DFT results

DFT-r2SCAN predicts that W at the Σ5 (310)/[001] symmetric tilt GB in body-centred cubic Mo (replacing the least crowded molybdenum atom, one solute atom for every 0.78 nm²) (remark: this method missed its lab check) has a ΔE_seg (bulk Mo substitutional reference, negative = exothermic segregation) of 0.13 eV.